Task: estimate the DFT-LDA result for a neutral Mg-on-Al antisite (next to 4 Al and 8 Li) in Li3MgAl4 in P-4m2 (32-atom cell, from the pure elements) (remark: doubtful: it includes the strain energy of another functional's geometry).
Answer: defect formation energy 0.0 eV